AuIrMo6 (Pm-3, #200), biaxially strained by +3% in the (110) plane | rev-vdW-DF2 | DOS within ~0.2 eV of EF 1.032 states/eV per atom
Ir2CaAs2 (I4/mmm, #139), lattice parameters set to CaCo2As2 values | LDA | DOS within ~0.2 eV of EF 0.486 states/eV per atom
Cr8K2RbO17 (Cm, #8) | r²SCAN | magnetic moment per atom 0.61 Bohr magnetons per atom
W2MoO9 (Cmmm), +2% biaxial strain in the (001) plane | PET-OMAD-S (machine-learned potential) | E_strain 15.92 meV atom⁻¹ | average in-plane stress (tensile positive) 8.209 GPa
Hg5Cd2Se7 (R3m, #160) | r²SCAN | atomic volume 29.5 A^3/atom
ReMoSe4 (P-6m2, #187) | optB88-vdW | DOS within ~0.2 eV of EF 0.589 states/eV per atom
SnGa8GeO16 (P-1, #2) | GFN1-xTB (tight binding) | lowest zone-center optical phonon frequency (negative if imaginary) 71.82 cm⁻¹
ReMo3S5Se3 (Pm, #6), biaxially strained by +1.5% in the (001) plane | GFN1-xTB (tight binding) (remark: doubtful: it relaxed to a cell whose proportions differ from the given one's by over 8%) | DOS within ~0.4 eV of EF 0.285 states/eV per atom | E_strain 3.644 meV atom⁻¹ | average in-plane stress (tensile positive) 2.103 GPa